With optB88-vdW//rev-vdW-DF2, we obtain for Zn(C2H5)(dmap) adsorbed on Ni(111) (dmap: 1-dimethylamino-2-propoxide) (remark: the same calculation in rev-vdW-DF2 missed its lab check) an adsorption energy (negative if bound) of -2.45 eV and a formation energy (against Zn(s), CH4(g), H2O(g), NH3(g) and H2(g)) of 3.82 eV.

Calculations on the Zn(C₂H₅)F adsorbate on Ir(111) with rev-vdW-DF2 (remark: this method missed its lab check; some starts fell apart, so it may be short-lived) yield an adsorption energy (negative if bound) of -1.33 eV and a formation energy (against Zn(s), CH4(g), HF(g) and H2(g)) of 0.44 eV.

Calculations on NH₂ at the mono-Cl-terminated Si(111) surface, one Cl per topmost Si (adsorbed as the whole molecule, 0.87 per square nanometre) with HSE06-D3//r2SCAN+rVV10 (remark: not checked against measurements; distant slab atoms move, so it may depend on the cell's size; at best metastable, as a reacted form is lower in r2SCAN+rVV10) yield an adsorption energy (negative if bound) of -1.22 eV.

With RPBE//rev-vdW-DF2, we obtain for dmbd adsorbed on Ru(10-11) (dmbd: 2,3-dimethylbutadiene) (remark: the same calculation in rev-vdW-DF2 missed its lab check) an adsorption energy (negative if bound) of -1.04 eV and a formation energy (against CH4(g) and H2(g)) of 5.47 eV.

Calculations on Ta(NMe2)5 adsorbed on bare anatase TiO2(101) (adsorbed as the whole molecule, 0.52 per square nanometre) with ωB97M-V//r2SCAN+rVV10 (remark: not checked against measurements) yield an adsorption energy (negative if bound) of -1.61 eV.

Calculations on SiH₃N(C(CH₃)(NCH₃))(CH₃) adsorbed on Co/Si-terminated CoSi(100) with r2SCAN+rVV10//rev-vdW-DF2 (remark: the same calculation in rev-vdW-DF2 missed its lab check; some starts fell apart, so it may be short-lived; the slab's lower magnetic state isn't used) yield an adsorption energy (negative if bound) of -3.07 eV and a formation energy (against CH4(g), NH3(g), SiH4(g) and H2(g)) of 1.80 eV.

With HSE06-D3//r2SCAN+rVV10, we obtain for BuOH adsorbed on bare Cu2O(111) (adsorbed as the whole molecule, 0.81 per square nanometre) an adsorption energy (negative if bound) of -1.61 eV.

Calculations on SiH4 adsorbed on amorphous Si3N4 with 4.3 F and 4.3 NH per nm² (coverage 0.86 per nm², intact) with RPA@PBEsol//r2SCAN+rVV10 (remark: not checked against measurements; one small patch, and a learned potential made the glass; the surface is metastable, as it has a lower form) yield an adsorption energy (negative if bound) of -0.19 eV.